Formula	Space group	Method	Result
RhZn3K2F12	C2/m, monoclinic	r2SCAN meta-GGA	average Bader volume of K 22.4 Å^3; average Bader volume of Zn 8.5 Å^3; average Bader volume of Rh 10.7 Å^3; average Bader volume of F 15.1 Å^3
ZnPt2Sc3	P-3m1, trigonal	r2SCAN meta-GGA	average Bader volume of Sc 10.6 Å^3; average Bader volume of Pt 28.0 Å^3; average Bader volume of Zn 19.4 Å^3
In4Pd2YCa	Amm2, orthorhombic	r2SCAN meta-GGA	average Bader volume of Ca 14.3 Å^3; average Bader volume of Y 17.4 Å^3; average Bader volume of Pd 24.0 Å^3; average Bader volume of In 24.8 Å^3
Al5Ga5Ag2	C2/m, monoclinic	r2SCAN meta-GGA	average Bader volume of Ag 21.1 Å^3; average Bader volume of Ga 19.6 Å^3; average Bader volume of Al 13.7 Å^3
Cu4Pt7	P1, triclinic	r2SCAN meta-GGA	average Bader volume of Pt 16.2 Å^3; average Bader volume of Cu 10.4 Å^3
La3CaN4	Pm-3m, cubic	r2SCAN meta-GGA	average Bader volume of Ca 12.7 Å^3; average Bader volume of La 19.7 Å^3; average Bader volume of N 17.4 Å^3
Cu14PdGe	Amm2, orthorhombic	r2SCAN meta-GGA	average Bader volume of Pd 15.2 Å^3; average Bader volume of Cu 11.5 Å^3; average Bader volume of Ge 13.9 Å^3
Cu2Si2AsP3	C2, monoclinic	r2SCAN meta-GGA	average Bader volume of Cu 14.1 Å^3; average Bader volume of Si 10.4 Å^3; average Bader volume of As 24.8 Å^3; average Bader volume of P 24.1 Å^3
C5H9N9	P21/m	r2SCAN+rVV10	average Bader volume of C 7.5 Å^3; average Bader volume of H 5.5 Å^3; average Bader volume of N 12.1 Å^3
Y5Sc5Si6	Amm2	r2SCAN meta-GGA	average Bader volume of Y 17.8 Å^3; average Bader volume of Sc 12.7 Å^3; average Bader volume of Si 31.9 Å^3
Ga3PdNb2	P6_3/mmc, hexagonal	r2SCAN meta-GGA	average Bader volume of Nb 16.3 Å^3; average Bader volume of Pd 17.8 Å^3; average Bader volume of Ga 14.0 Å^3
YCe2K3O6	C2/m, monoclinic	r2SCAN+U	average Bader volume of K 19.4 Å^3; average Bader volume of Ce 18.4 Å^3; average Bader volume of Y 13.0 Å^3; average Bader volume of O 16.7 Å^3
Rh9RuMn2	P4/mmm, tetragonal	r2SCAN meta-GGA	average Bader volume of Mn 9.9 Å^3; average Bader volume of Ru 13.3 Å^3; average Bader volume of Rh 14.6 Å^3
CoSiB2O6	R-3, rhombohedral	r2SCAN+U	average Bader volume of Co 9.1 Å^3; average Bader volume of Si 2.5 Å^3; average Bader volume of B 1.4 Å^3; average Bader volume of O 11.3 Å^3
Zn11Ca	I4_1/amd, tetragonal	r2SCAN meta-GGA	average Bader volume of Ca 14.3 Å^3; average Bader volume of Zn 15.6 Å^3
ZnAg3Mg4	R-3m, rhombohedral	r2SCAN meta-GGA	average Bader volume of Mg 6.3 Å^3; average Bader volume of Ag 30.1 Å^3; average Bader volume of Zn 27.3 Å^3
Zn3Au5	Cmmm, orthorhombic	r2SCAN meta-GGA	average Bader volume of Au 19.1 Å^3; average Bader volume of Zn 11.4 Å^3
IrLaSrO6	P-31c, trigonal	r2SCAN meta-GGA	average Bader volume of Sr 17.8 Å^3; average Bader volume of La 19.6 Å^3; average Bader volume of Ir 10.2 Å^3; average Bader volume of O 15.4 Å^3
Y2GeSb	Cmcm, orthorhombic	r2SCAN+rVV10	average Bader volume of Y 16.9 Å^3; average Bader volume of Ge 31.0 Å^3; average Bader volume of Sb 39.8 Å^3
La4Te3S	R-3m, rhombohedral	r2SCAN+rVV10	average Bader volume of La 24.4 Å^3; average Bader volume of Te 41.8 Å^3; average Bader volume of S 29.1 Å^3
Zn5Ti3	I4/mmm, tetragonal	r2SCAN meta-GGA	average Bader volume of Ti 11.9 Å^3; average Bader volume of Zn 16.9 Å^3
RhNbTi2	P4/mmm, tetragonal	r2SCAN meta-GGA	average Bader volume of Ti 10.9 Å^3; average Bader volume of Nb 20.8 Å^3; average Bader volume of Rh 21.2 Å^3
PtMo2C	P-3m1, trigonal	r2SCAN meta-GGA	average Bader volume of Mo 12.4 Å^3; average Bader volume of Pt 18.3 Å^3; average Bader volume of C 8.6 Å^3
PtLi2Br6	P-31m, trigonal	r2SCAN+rVV10	average Bader volume of Li 3.6 Å^3; average Bader volume of Pt 16.0 Å^3; average Bader volume of Br 34.2 Å^3
mercury sulfide	Pmn2_1, orthorhombic	r2SCAN+rVV10	average Bader volume of Hg 22.9 Å^3; average Bader volume of S 24.6 Å^3
Y3Pt4Ge13	Cc	r2SCAN meta-GGA	average Bader volume of Y 15.1 Å^3; average Bader volume of Pt 22.1 Å^3; average Bader volume of Ge 18.2 Å^3
Sr2InN	Cmcm	r2SCAN+rVV10	average Bader volume of Sr 20.5 Å^3; average Bader volume of In 40.6 Å^3; average Bader volume of N 21.0 Å^3
C10H10N4O6Zn	P2_1/c, monoclinic	r2SCAN+rVV10	average Bader volume of Zn 9.1 Å^3; average Bader volume of C 8.7 Å^3; average Bader volume of O 15.9 Å^3; average Bader volume of N 12.0 Å^3; average Bader volume of H 3.9 Å^3
Sr8Au2N	C2/m	r2SCAN+rVV10	average Bader volume of Sr 35.4 Å^3; average Bader volume of Au 56.3 Å^3; average Bader volume of N 24.2 Å^3
Rb6Ge2O7	P2_1/c, monoclinic	r2SCAN meta-GGA	average Bader volume of Rb 26.1 Å^3; average Bader volume of Ge 8.2 Å^3; average Bader volume of O 18.5 Å^3
C14H13NO5	P-1, triclinic	r2SCAN+rVV10	average Bader volume of C 9.6 Å^3; average Bader volume of H 5.5 Å^3; average Bader volume of O 16.1 Å^3; average Bader volume of N 7.0 Å^3
BiTlLi2	Fm-3m, cubic	r2SCAN meta-GGA	average Bader volume of Li 4.1 Å^3; average Bader volume of Tl 34.6 Å^3; average Bader volume of Bi 48.6 Å^3